{"compound": "Ag2InGaTe2Se2", "space_group": "C2", "method": "r2SCAN with spin–orbit coupling", "remark": "The undoped crystal's own electrons and holes change the coefficient by 10 μV/K or more up to 10¹⁸ per cm³ at 600 K and up to 10¹⁹ at 900 K, and the second set's often at heavier doping and lower temperature too. Those values, of which some even have their sign reversed, hang on the gap, and on giving electrons and holes the same relaxation time. r2SCAN usually makes a gap too narrow. HSE06 gives these bands a gap of 0.99 eV", "S_undoped(300 K) [uV/K]": -708, "S_undoped(600 K) [uV/K]": -359, "S_undoped(900 K) [uV/K]": -244}
{"compound": "AgMnO2", "space_group": "C2/m", "system": "calculated at 300 K", "method": "r2SCAN+U", "κL [W/m-K]": 23, "lattice thermal conductivity without isotope scattering [W/m-K]": 23, "κL at 100 nm grain size [W/m-K]": 14, "lattice thermal diffusivity αL [mm²/s]": 8.8, "volumetric heat capacity at constant volume [MJ/(m³ K)]": 2.63, "heat-capacity-weighted anharmonic linewidth (% of frequency)": 1.7}
{"compound": "molybdenum phosphide (MoP)", "space_group": "Pnma", "method": "r2SCAN", "plasma energy ħω_p along a [eV]": 4.0, "b-axis plasma energy [eV]": 3.6, "plasma frequency ωp along c [eV]": 2.6}
{"compound": "barium tungstate-II", "method": "r2SCAN", "largest ωLO among the polar modes [cm⁻¹]": 923}
{"compound": "Nb2Ru3Sn2", "space_group": "R3m", "system": "holes", "method": "HSE06 with spin–orbit coupling", "maximum power factor per unit relaxation time (PF/τ) at room temperature [×10¹⁰ W/(m K² s)]": 16, "maximum power factor per unit relaxation time (PF/τ) at 600 K [×10¹⁰ W/(m K² s)]": 37, "maximum power factor per unit relaxation time (PF/τ) at 900 K [×10¹⁰ W/(m K² s)]": 59}
{"compound": "Ir2TiAl", "space_group": "I4/mmm", "method": "r2SCAN", "rms displacement of Ir along c at 298 K [Å]": 0.083, "298 K rms displacement ⟨u_⊥c²⟩^(1/2) of iridium atoms [Å]": 0.057, "rms displacement of Ti along c at 298 K [Å]": 0.069, "298 K rms displacement ⟨u_⊥c²⟩^(1/2) of titanium atoms [Å]": 0.066, "rms displacement of Al along c at 298 K [Å]": 0.081, "298 K rms displacement ⟨u_⊥c²⟩^(1/2) of aluminum atoms [Å]": 0.069}
{"compound": "TiMnNiAl", "space_group": "F-43m", "method": "r2SCAN", "Ti RMS displacement per axis at 298 K [Å]": 0.058, "Mn RMS displacement per axis at 298 K [Å]": 0.057, "Ni RMS displacement per axis at 298 K [Å]": 0.060, "Al RMS displacement per axis at 298 K [Å]": 0.063}
{"compound": "Ba5In4Te4S7", "space_group": "Imm2", "system": "calculated at 600 K", "method": "r2SCAN+rVV10", "Λ_median of heat-carrying phonons [nm]": 8.6, "median group velocity vg of the heat carriers [km/s]": 1.5, "median phonon lifetime (heat-carrying modes) [ps]": 5.4}
{"compound": "Pr3Si6N11", "space_group": "P4bm", "method": "r2SCAN", "highest longitudinal piezoelectric constant e [C/m²]": 1.52, "maximum longitudinal piezoelectric strain coefficient [pC/N]": 5.2, "largest shear component of the piezoelectric strain tensor [pC/N]": 5.4, "hydrostatic d coefficient magnitude [pC/N]": 5.1, "maximum longitudinal piezoelectric voltage coefficient [mV m/N]": 47.5, "maximum thickness-mode electromechanical coupling coefficient k_t² [%]": 7.2}
{"compound": "ordered SrSe0.75S0.25", "space_group": "R-3m", "method": "r2SCAN+rVV10", "average phonon frequency of the Sr atoms [cm⁻¹]": 119, "average phonon frequency of the Se atoms [cm⁻¹]": 125, "average phonon frequency of the S atoms [cm⁻¹]": 193}
{"compound": "aluminum monoxycarbide (Al2CO)", "space_group": "R-3m", "method": "r2SCAN", "valence band edge slope dE_v/dT at room temperature with fixed lattice parameters [meV/K]": 0.10, "shift of the valence band top due to zero-point vibrations in a fixed cell [meV]": 166, "valence band edge shift at room temperature (fixed lattice) [meV]": 180}
{"compound": "iron(II) sulfite (FeSO3)", "space_group": "R-3", "method": "r2SCAN+U", "Fe RMS displacement per axis at 0 K [Å]": 0.046, "S RMS displacement per axis at 0 K [Å]": 0.045, "O RMS displacement per axis at 0 K [Å]": 0.061}